Calculated properties

We ran HSE06 + spin-orbit coupling on hole carriers in rubidium hexaiodostannate (No. 225) and found that its Seebeck coefficient α for a doping density of 1e+18/cm³ at 300 K is 524 uV/K, its Seebeck coefficient α for a doping density of 1e+19/cm³ at 300 K is 328 uV/K, its Seebeck coefficient α for a doping density of 1e+20/cm³ at 300 K is 151 uV/K and its Seebeck coefficient α for a doping density of 1e+21/cm³ at 300 K is 63 uV/K.

We ran HSE on PbCrO(BO3) (No. 62) and found that its optical permittivity ε_opt is 4.37, its RI is 2.09, its Δn is 0.152, its normal-incidence reflectance below the band gap is 0.124 and its electronic polarizability volume is 10.8 Å³ per formula unit.